DFT results

Q: What does LDA give for D024 TiPt₃ (space group P6₃/mmc, No. 194)?
A: The average DOS within approximately ±0.4 eV of the Fermi level is 0.605 states/eV per atom.